DFT results

formula & space group & system & measured & functional & result \\
\hline
N2PU2 & No. 164 & - & ordered moment 1.7 μB (for U, 4.2 K) & HSE06 & spin polarisation near the Fermi level 90.44 %; largest spin moment on one atom 1.208 μB \\
Al2O4Zn spinel & No. 227 & Ir_Zn, substituted fraction x = 1/8 & - & PBEsol & net spin moment of the cell 3 μB; largest spin moment on one atom 1.645 μB \\
NaVF4 & P21/c & (001) surface, 3.7 Å film & - & HSE06 & largest spin moment on one atom 1.587 μB \\
InPt5 & No. 189 & - & - & r2SCAN & density of states within about 0.4 eV of the Fermi level 0.967 states/eV per atom \\